3C-SiC (space group F-43m), Re on Si's site, charge +1, 2 unpaired electrons
functional: PBEsol (partly with r2SCAN force constants) + T-matrix
remark: not checked against measurements; the defect's scattering is probably a little low; a charged defect's resonance can depend on the cell's size; leaves out scattering by the defect's spin or reorientation
lowest frequency of resonant phonon scattering, identified from phase shifts, sharp or broad: 3.5 THz

cubic BN (space group F-43m), aluminum interstitial (Al_i), defect charge of +3
functional: PBEsol (partly with r2SCAN force constants) + T-matrix
remark: not checked against measurements; the defect's scattering is probably a little low; a charged defect's resonance can depend on the cell's size
lowest frequency of resonant phonon scattering, identified from phase shifts, sharp or broad: 10 THz

rhombohedral ZnInGaO4 (space group R3m), magnesium-for-indium substitution (Mg_In), ordered model, q = +1
functional: HSE06 (partly with r2SCAN force constants) + T-matrix
remark: not checked against measurements; the defect's scattering is probably a little low; a charged defect's resonance can depend on the cell's size; the real, disordered material conducts heat much less well
lowest frequency of resonant phonon scattering, identified from phase shifts, sharp or broad: 2.6 THz

zinc-blende GaAs (space group F-43m), Ba on Ga's site, charge -1, Ba relaxed off the site
functional: PBEsol (partly with r2SCAN force constants) + T-matrix
remark: not checked against measurements; the defect's scattering is probably a little low; a charged defect's resonance can depend on the cell's size; from a small supercell, whose images affect the defect strongly; rough, as an atom is too loosely held to be harmonic
lowest frequency of resonant phonon scattering, identified from phase shifts, sharp or broad: 0.46 THz

wurtzite AlN (space group P63mc), cerium-for-aluminum substitution (Ce_Al), defect charge of +1
functional: PBEsol (partly with r2SCAN force constants) + T-matrix
remark: not checked against measurements; the defect's scattering is probably a little low; a charged defect's resonance can depend on the cell's size
lowest frequency of resonant phonon scattering, identified from phase shifts, sharp or broad: 2.4 THz

monoclinic Ga2O3, silicon-for-gallium substitution (Si_Ga), tetrahedral gallium position, defect charge +1
functional: HSE06 (partly with r2SCAN force constants) + T-matrix
remark: not checked against measurements; the defect's scattering is probably a little low; a charged defect's resonance can depend on the cell's size
lowest frequency of resonant phonon scattering, identified from phase shifts, sharp or broad: 5.8 THz

hexagonal GaN, iron interstitial (Fe_i), charge state +2, 4 unpaired electrons
functional: PBEsol (partly with r2SCAN force constants) + T-matrix
remark: not checked against measurements; the defect's scattering is probably a little low; a charged defect's resonance can depend on the cell's size; leaves out scattering by the defect's spin or reorientation
lowest frequency of resonant phonon scattering, identified from phase shifts, sharp or broad: 3.1 THz

bixbyite In2O3 (space group Ia-3), palladium-for-indium substitution (Pd_In), +1 charge state, on the S6 indium site
functional: HSE06 (partly with r2SCAN force constants) + T-matrix
remark: not checked against measurements; the defect's scattering is probably a little low; a charged defect's resonance can depend on the cell's size
lowest frequency of resonant phonon scattering, identified from phase shifts, sharp or broad: 4.1 THz

cubic diamond (C), substitutional yttrium dopant (Y_C), defect charge of -1
functional: HSE06 (partly with r2SCAN force constants) + T-matrix
remark: not checked against measurements; from a small supercell, whose images affect the defect strongly
lowest frequency of resonant phonon scattering, identified from phase shifts, sharp or broad: 3.7 THz

diamond cubic Si (space group Fd-3m), substitutional tellurium dopant (Te_Si), defect charge of +2
functional: HSE06 (partly with r2SCAN force constants) + T-matrix
remark: not checked against measurements
lowest frequency of resonant phonon scattering, identified from phase shifts, sharp or broad: 2.8 THz

zincblende GaSb, fluorine-for-antimony substitution (F_Sb), charge state 0, optimized geometry with off-center F, similar to an interstitial-vacancy complex
functional: r2SCAN + T-matrix
remark: not checked against measurements
lowest frequency of resonant phonon scattering, identified from phase shifts, sharp or broad: 1.3 THz

zinc-blende GeSi (space group F-43m), interstitial W, ordered model, neutral
functional: HSE06 (partly with r2SCAN force constants) + T-matrix
remark: not checked against measurements; from a small supercell, whose images affect the defect strongly; the real, disordered material conducts heat much less well
lowest frequency of resonant phonon scattering, identified from phase shifts, sharp or broad: 4.5 THz